DFT results

Compound; Space group; Functional; Calculated least direct gap [eV]; Calculated band gap with spin-orbit coupling [eV]; Calculated least direct gap with spin-orbit coupling [eV]
tetragonal MgNi2Sb2Zr; No. 122; DFT-HSE06; 0.41; 0.40; 0.40